Calculated properties

| compound | symmetry | system | method | remark | result |
|---|---|---|---|---|---|
| [MoO2Cl(OH)(H2O)2] species in an aqueous medium | - | distorted octahedral, singlet | B3LYP-D4/C-PCM with no outer waters | - | highest harmonic frequency 3822 cm⁻¹ |
| slab model of the orthorhombic Pca21 ZrO2 (001) surface (free-standing, 6 cation layers) | - | polar axis c, 1×2 cell, with 3 × (OH⁻ added on the positive face and H⁺ added on the negative face) per 53 Å² cell | r2SCAN+rVV10 | the same calculation in HSE06 missed its lab check; sensitive to the arrangement of H; the k-mesh can miss a band edge | IP (bulk VBM, P⁺ surface) 7.24 eV; bulk-referenced ionization potential of the negatively polarized surface 6.73 eV |
| reaction Mo(NH3)(g) + e⁻ → Mo⁻(g) + NH3⁺(g) + e⁻ | - | - | CCSD(T)//ωB97X-D3(BJ) | not checked against measurements; a ground state's spin is unsure | 0 K thermochemical threshold energy 9.66 eV |
| α-aluminium oxide | - | missing O atom (v_O), charge -1, spin 1/2, about C1 symmetry, nucleus: O with 4 Al at 1.81 to 2.02 Å, 4.29 Å from the atom with the most spin | DFT-HSE06 | this charge is never the stable one | ¹⁷O isotropic hyperfine coupling constant -80.0 MHz; anisotropic part b of the ¹⁷O hyperfine interaction (A∥ = a_iso + 2b) -6.79 MHz; C_Q(¹⁷O) 2.45 MHz; η_EFG 0.71; spin density integrated over the atom's Voronoi cell 0.058 electrons; s-projected spin magnetization within the atom's PAW sphere 0.008 electrons |
| clean (110) surface of molybdenum | - | reaction MoCl5 → MoCl5* (between the inhibitors) at a full inhibitor layer of butylamine (bound by BuNH2 → C4H10N* + ½ H2; 5.9 per nm²), less one molecule per cell,, 1.54 nm² cell | rev-vdW-DF2//r2SCAN+rVV10 | not checked against measurements; the top may be a constrained point on the way into the layer | transition-state energy relative to the separated reactants -0.81 eV |
| a-In–Ga–Zn–O with cation ratio In:Ga:Zn = 4:1:1 | - | Zn atom (neighbours O at 1.91, 1.91 and 2.06 Å; H at 1.64 Å; nearest metal Ga at 3.01 Å; 1.64 Å from the defect) at an O vacancy holding one H (charge -1; as H on metal; the missing O was bonded to 3 In and 1 Zn; nearest metals Ga at 1.7 Å, In at 1.7 Å, In at 2.5 Å, In at 2.9 Å and Zn at 3.2 Å) | LAK on r2SCAN geometries | such values missed their lab check; a learned potential made the glass; metals trap two of the electrons, and in HSE06 such forms are almost never as stable as charge +1; the sign means little, as η is near 1 | ⁶⁷Zn C_Q -18.4 MHz; quadrupolar asymmetry 0.98 |
| GaSb | F-43m | perfect 60° dislocation, Burgers vector 1/2⟨110⟩, line along ⟨110⟩, glide plane (111), core structure: Ga core: glide set, with a 5/7 ring and a single period; Sb core: glide set, with a 5/7 ring and its core atoms paired along the line, dipole array with cores 21 Å apart | HSE06 on r2SCAN geometries | this method missed its lab check | E_HOMO − E_VBM(bulk) over both dislocation cores, with bulk E_g = 0.78 eV 0.18 eV; LUMO energy above the bulk valence-band edge, both cores considered, with a bulk bandgap of 0.78 eV 0.51 eV |
| amorphous SiO2 with 4.1 OH per nm² | - | bis(acetylacetonato)dicarbonylruthenium adsorbed on a full inhibitor layer of bis(dimethylamino)dimethylsilane (bound by SiMe2(NMe2)2 + H* → SiC4H12N* + C2H7N; 2.1 per nm²), 1.45 nm² cell, gas at 10 Pa | transition-state theory on rev-vdW-DF2//r2SCAN+rVV10 | not checked against measurements; one patch of a glass that a learned potential made; the slab has a lower form; with estimated vibrations | log10(equilibrium coverage) of the molecularly adsorbed species at 250 °C, as a fraction of sites and with reactions neglected -8.6 |